First-principles data

O6 Ru1 Sr2 Ti1 [#225], vanadium dopant on a ruthenium site, 1 in 4 | r2SCAN meta-GGA | density of states within about 0.4 eV of the Fermi energy: 0.193 states/eV per atom | spin polarization near the Fermi level: -95.93 % | net spin magnetic moment per cell: 5 μB | largest atomic spin magnetic moment: 1.131 μB